Crystal & Symmetry & System & Theory & Remark & Result \\
\hline
HfNbN2 & P3m1 & neutral N vacancy, 36-atom cell, from the pure elements & PBE & doubtful: it includes the strain energy of another functional's geometry & defect formation energy 2.87 eV \\
chalcopyrite LiInTe2 & I-42d & neutral lithium antisite on the indium site, supercell of 32 atoms & HSE06 & doubtful & total spin moment per cell 0.249 μ_B; max. atomic spin moment ms 0.049 μ_B \\